| Crystal | Symmetry | Method | Calculated bandgap energy [eV] |
|---|---|---|---|
| Ag1 Au2 La1 Pd2 | No. 44 | HSE06 | 0.00 |